Simulation summary

According to GGA-PBEsol, NbMo4 [Fmmm] has a lowest optical phonon at the zone centre (negative if imaginary) of 89.97 cm⁻¹.